With HSE12s, we obtain for a neutral vacancy on the arsenic sublattice (site 2 of 2) in Ga4NAs3 (#38) (32-atom cell) an electronic DOS in a window of about ±0.4 eV centered on the Fermi energy of 0.082 states/eV per atom.

With LDA, we obtain for Al2CuY (#12) an electronic DOS in a window of about ±0.4 eV centered on the Fermi energy of 0.530 states/eV per atom.

With r2SCAN+rVV10, we obtain for a neutral gallium-on-cobalt antisite in Ga3Co2RuSc3 (#157) (27-atom cell) an electronic DOS in a window of about ±0.4 eV centered on the Fermi energy of 0.679 states/eV per atom, a spin polarisation near the Fermi level of -16.19 %, a total spin moment m_s of the cell of 2.861 Bohr magnetons and a largest single-site spin moment (m_max) of 1.231 Bohr magnetons.

With BEEF-vdW, we obtain for P substituting for N (next to 4 Hf and 2 Zr) in Hf2Zr2NbN5 (I4mm) (1 in 25) an electronic DOS in a window of about ±0.4 eV centered on the Fermi energy of 0.326 states/eV per atom.

Calculations on Zn3AuSr4 (#25) with r²SCAN yield an electronic DOS in a window of about ±0.4 eV centered on the Fermi energy of 0.749 states/eV per atom.

With GGA-PBEsol, we obtain for Ca2MgNi4Sb3 (P-4m2) an electronic DOS in a window of about ±0.4 eV centered on the Fermi energy of 0.574 states/eV per atom.

Calculations on hafnium-site niobium in Al3Co4Hf (#123) (1 in 4) with r2SCAN+rVV10 yield an electronic DOS in a window of about ±0.4 eV centered on the Fermi energy of 0.401 states/eV per atom, a spin polarisation near the Fermi level of 48.41 %, a total spin moment m_s of the cell of 6.586 Bohr magnetons and a largest single-site spin moment (m_max) of 0.620 Bohr magnetons.

With GGA-PBEsol, we obtain for KCd4As3 (R-3m) an electronic DOS in a window of about ±0.4 eV centered on the Fermi energy of 0.087 states/eV per atom.